Simulation summary

Ti4Al in No. 87
functional: HISS
theoretical band gap: 0.00 eV

Sc4P3S in No. 65
functional: rMS-RPBEl
mean density of states in a window of roughly ±0.2 eV centred on EF: 0.209 states/eV per atom

In2GeSTe2 in No. 156
functional: HSE06 hybrid DFT
elastic stiffness c33: 28.65 GPa
elastic stiffness c44: 17.58 GPa
Hill-averaged Poisson ratio: 0.293
polycrystalline longitudinal sound velocity: 3.014 km s⁻¹
transverse acoustic velocity vT in polycrystalline form: 1.631 km s⁻¹
θD from the mean sound velocity: 179.5 K

AlSiTe3 in C2/m
functional: TASK
theoretical band gap: 2.14 eV

BaSrNBr in No. 160
functional: DSH
theoretical band gap: 3.33 eV

Ge3S5Se in No. 8, (001)-plane biaxial strain: +3%
functional: r2SCAN+rVV10
remark: without LO-TO splitting
maximum zone-center phonon frequency (no LO-TO splitting): 383 1/cm

CuGaSTe in I212121
functional: DFT-LDA
formation energy: -0.39 eV per atom

TaTiW in Imma
functional: HSE06 hybrid DFT
theoretical band gap: 0.00 eV